First-principles data

K₂NiTiO₄ in Pca2₁, no. 29 by r2SCAN+U (remark: the magnetic order is undecided) => net moment 0.00 μB per atom
Y₆ZrN₇ in R3̄, no. 148 by r2SCAN => volume 14.2 Å³ per atom
La₂ThH₆ in I4/mmm, no. 139 by r2SCAN => density 6.53 g/cm³, energy above competing phases 1 meV/atom, cohesive energy 3.79 eV/atom, states at Fermi level 0.25 per eV per atom
CaNb₅In₄ in P4/mmm, no. 123 by r2SCAN => density 7.41 g/cm³, energy above competing phases 94 meV/atom, cohesive energy 4.52 eV/atom, states at Fermi level 0.71 per eV per atom
Pd₄Au₃Pb in P4/mmm, no. 123 by r2SCAN => density 15.03 g/cm³, energy above competing phases 24 meV/atom, cohesive energy 3.85 eV/atom, states at Fermi level 0.42 per eV per atom
Na₄WO₅ in P1̄, no. 2 by HSE06 => theoretical least direct gap 5.06 eV
MgSiF₆ in R3̄, no. 148 by r2SCAN => net moment 0.00 μB per atom
LiNi₄O₅ in C2/m, no. 12 by r2SCAN+U => net moment 0.00 μB per atom